Simulation summary

Calculations on Y2MnS4 (Fd-3m, No. 227) with rSCAN yield a hole eff. mass (directional harmonic avg.) of 0.507 m0 and a maximum spin magnetic moment on a single atom of 4.364 Bohr magnetons. With GGA-PBEsol, we obtain for MgBe4SSe4 (R3m, No. 160) ((10-10) plane strained biaxially by +2%) a hole eff. mass (directional harmonic avg.) of 0.561 m0, an energy difference ΔE with respect to the unstrained lattice of 6.654 meV per atom and an average in-plane normal stress (+ tensile, − compressive) of 2.947 GPa. Calculations on SbNO (I212121, No. 24) with GGA-PBEsol (remark: doubtful: two programs disagree under PBEsol) yield a hole eff. mass (directional harmonic avg.) of 2.808 m0. With r2SCAN meta-GGA, we obtain for ordered Na0.5Li0.5VSe1.5S0.5 (C2/m, No. 12) ((001) plane strained biaxially by -1.5%) a hole eff. mass (directional harmonic avg.) of 1.151 m0, an energy difference ΔE with respect to the unstrained lattice of 3.921 meV per atom and an average in-plane normal stress (+ tensile, − compressive) of -2.493 GPa. Calculations on CsHgTlCl6 (P312) (+3% uniaxial strain along [11-20]) with r2SCAN meta-GGA (remark: doubtful) yield a hole eff. mass (directional harmonic avg.) of 7.351 m0. With GGA-PBEsol, we obtain for cubic perovskite NaNbO3 (at 4 GPa) (remark: doubtful) a hole eff. mass (directional harmonic avg.) of 1.568 m0. Calculations on BaAg2TiSSe3 (Cm, No. 8) with r²SCAN-L yield a hole eff. mass (directional harmonic avg.) of 0.390 m0. Calculations on C10H6S2 (P-1) with rVV10 yield a hole eff. mass (directional harmonic avg.) of 3.204 m0. Calculations on PbSe3 (P21/m, No. 11) with r²SCAN+rVV10 (remark: doubtful) yield a hole eff. mass (directional harmonic avg.) of 0.227 m0. Calculations on SrHfN2O8 (P-3) with DFT-LDA yield a hole eff. mass (directional harmonic avg.) of 1.608 m0. With HSE06 hybrid DFT, we obtain for BaZrTi2O7 (C2) (remark: doubtful) a hole eff. mass (directional harmonic avg.) of 3.179 m0. With HSE06+D3(BJ), we obtain for C10H10F6IN2P (C2/m) (-1.5% biaxial strain in the (100) plane, other dimensions held) (remark: doubtful) a hole eff. mass (directional harmonic avg.) of 1.542 m0. With r2SCAN meta-GGA, we obtain for perovskite BiInO3 (Pna21, No. 33) (uniaxially strained by +1.6% along [010], zero transverse strain) (remark: doubtful) a hole eff. mass (directional harmonic avg.) of 3.057 m0. Calculations on GeO2 (C2/m) with GGA-PBEsol (remark: doubtful) yield a hole eff. mass (directional harmonic avg.) of 3.590 m0. With r²SCAN+D3(BJ), we obtain for N2O (Pnma, No. 62) (at 4 GPa) (remark: doubtful) a hole eff. mass (directional harmonic avg.) of 3.099 m0. Calculations on Ba2InGaO5 (Cm, No. 8) (ε_biax = +1% in the (001) plane, all other strains zero) with DFT-LDA yield a hole eff. mass (directional harmonic avg.) of 3.362 m0. With r²SCAN+D4, we obtain for C2H8AtN (C2/m, No. 12) a hole eff. mass (directional harmonic avg.) of 1.540 m0. Calculations on BeHg2SeTe2 (Imm2, No. 44) with mBJ (remark: doubtful) yield a hole eff. mass (directional harmonic avg.) of 0.212 m0. Calculations on CdPb4S4Se (R3m, No. 160) (fixed MgPb4S4Se cell) with GGA-PBEsol yield a hole eff. mass (directional harmonic avg.) of 0.189 m0. Calculations on AlGaPbBr6 (R3, No. 146) (ε_[11-20] = +0.5%, uniaxial) with r²SCAN+D3(BJ) yield a hole eff. mass (directional harmonic avg.) of 1.180 m0, an energy difference ΔE with respect to the unstrained lattice of 0.017 meV per atom and an applied uniaxial stress (σ > 0 for tension) of 0.066 GPa. Calculations on C16H12N8O2 (P-1, No. 2) with r²SCAN+D3(BJ) yield a hole eff. mass (directional harmonic avg.) of 2.992 m0. With rVV10, we obtain for NiPtO4 (P-3m1, No. 164) (ε_[0001] = -3%, uniaxial) (remark: doubtful: the gap is so narrow that the bands may be inverted) a hole eff. mass (directional harmonic avg.) of 2.151 m0. With r2SCAN meta-GGA, we obtain for beta-WO3 (Pbcn, No. 60) ((001) plane strained biaxially by -2%) (remark: doubtful) a hole eff. mass (directional harmonic avg.) of 2.204 m0. With GGA-PBEsol, we obtain for CuZnHgBSe4 (I-4, No. 82) (ε_[100] = -0.5%, uniaxial) a hole eff. mass (directional harmonic avg.) of 0.169 m0, an energy difference ΔE with respect to the unstrained lattice of 0.097 meV per atom and an applied uniaxial stress (σ > 0 for tension) of -0.285 GPa. Calculations on ordered LiSn0.5Ge0.5S2 (Cm, No. 8) ((100) plane strained biaxially by -1%) with r2SCAN meta-GGA (remark: doubtful) yield a hole eff. mass (directional harmonic avg.) of 0.649 m0. Calculations on K2O (Pnma, No. 62) with GGA-PBEsol yield a hole eff. mass (directional harmonic avg.) of 3.239 m0, a Voigt–Reuss–Hill shear modulus of 12.79 GPa, a Young's modulus E in the Hill approximation of 32.97 GPa, a median ħω of optical transitions of 6.481 eV and a VRH Poisson's ratio of 0.289. Calculations on huebnerite MnWO4 with GGA-PBEsol yield a hole eff. mass (directional harmonic avg.) of 0.855 m0 and a maximum spin magnetic moment on a single atom of 4.309 Bohr magnetons. In the lab, it shows an ordered moment of 4.42 μB (for Mn). Calculations on AlBiSiS (P3m1, No. 156) with r²SCAN+D3(BJ) (remark: doubtful) yield a hole eff. mass (directional harmonic avg.) of 0.171 m0. With r2SCAN meta-GGA, we obtain for α-AgGaO2 (ε_[0001] = +0.8%, uniaxial) (remark: doubtful) a hole eff. mass (directional harmonic avg.) of 0.715 m0. With DFT-LDA, we obtain for ordered Al2S2Se0.5Te0.5 (C2/m, No. 12) a hole eff. mass (directional harmonic avg.) of 0.952 m0. Calculations on PbBi2S4 (R-3m, No. 166) with r2SCAN meta-GGA yield a hole eff. mass (directional harmonic avg.) of 0.663 m0. With r2SCAN meta-GGA, we obtain for YLu2TaO7 (Cmcm, No. 63) ((001) plane strained biaxially by +2.25%) a hole eff. mass (directional harmonic avg.) of 1.580 m0, an energy difference ΔE with respect to the unstrained lattice of 11.88 meV per atom and an average in-plane normal stress (+ tensile, − compressive) of 6.785 GPa.